Simulation summary

- α-cristobalite SiO2(101) with a single-silanol density of 4.9 nm⁻², band of the O-H stretch of weakly hydrogen-bonded OH bonded to Hf and Si (one mode per cell) at the reacting site after the step O-HfCl3* + H2S → O-HfCl2(SH)* + HCl (earlier: HfCl4 binds at O-H and loses Cl as HCl), cell area 1.6 nm²: r2SCAN+rVV10 (remark: such values missed their lab check in r2SCAN+rVV10; the product may have lower forms; rough for a hydrogen-bonded group) fundamental frequency in the Morse oscillator model 3394 cm-1
- (0001) face of beta-Si3N4 carrying 6.0 NH2 sites and 6.0 NH sites per nm², band of the N-H stretch of hydrogen-bonded NH2 bonded to Hf and Si (one mode per cell) at the reacting site after the step N-H* + Hf(OMe)4 → N-Hf(OMe)3* + MeOH, cell area 1.5 nm²: r2SCAN+rVV10 (remark: such values missed their lab check in r2SCAN+rVV10; the product may have lower forms; rough for a hydrogen-bonded group) fundamental frequency in the Morse oscillator model 3161 cm-1